DFT results

With DFT-PBEsol, we obtain for cubic ReO3 ((001) in-plane biaxial strain of +2.4%, no out-of-plane cell relaxation) an out-of-plane (c-axis) ρλ product of 13.44 10⁻¹⁶ Ω m², an energy relative to the unstrained structure of 31.26 meV per atom and an avg. in-plane stress (+ = tension) of 14.87 GPa.
Calculations on Nb2C (space group P-3m1) with DFT-PBEsol yield an out-of-plane (c-axis) ρλ product of 18.20 10⁻¹⁶ Ω m².